Calculated properties

| Compound | Symmetry | System | Functional | Remark | Surface energy [J/m2] |
|---|---|---|---|---|---|
| Lu2Mo3O12 | P-421m | (201) surface | r2SCAN | - | 0.5 |
| Zn3TeO6 | R-3 | (12-32) surface | r2SCAN | - | 1.1 |
| monoclinic CuLiO2(100) slab | P21/m | - | r2SCAN+U | - | 0.2 |
| orthorhombic As3MgZn3(011) slab | Imm2 | - | r2SCAN | - | 0.5 |
| monoclinic Cl7TlY2(10-2) slab | P21/c | - | r2SCAN+rVV10 | - | 0.3 |
| triclinic As25Ga27N2(011) slab | P1 | - | r2SCAN | may be polar | 0.9 |
| monoclinic Nb4O24Sn7(100) slab | P2/m | - | r2SCAN | may be polar | 1.3 |
| rhombohedral InSSeTl(0001) slab | R3m | - | r2SCAN+rVV10 | - | 0.3 |
| tetragonal NbTcTi(103) slab | I4mm | - | r2SCAN | - | 2.5 |
| monoclinic CaN8Na8W2Zn(010) slab | C2 | - | r2SCAN | may be polar | 0.6 |
| orthorhombic CsMoO7Tc(010) slab | Cmc21 | - | r2SCAN+U+rVV10 | - | 0.2 |
| Mo4NiGe3 | I4/mcm | (110) surface, no spin | r2SCAN | - | 2.0 |
| tetragonal AlInMgTe4(110) slab | I-4 | - | r2SCAN+rVV10 | may be polar | 0.6 |
| monoclinic BNZr4(001) slab | C2/m | - | r2SCAN | - | 1.6 |
| Ir5Si4 | P4/m | (201) surface | r2SCAN | - | 1.1 |
| trigonal NNaS25Ta4Ti6V3(0001) slab | P3 | - | r2SCAN | may be polar | 0.1 |